DFT results

gaseous Ir(C2H5)(EtCp)I
functional: ωB97X-D3(BJ)
total dipole moment: 5.77 D

gaseous MoH2(NH2NH)Cp
functional: ωB97X-D3(BJ)
total dipole moment: 3.83 D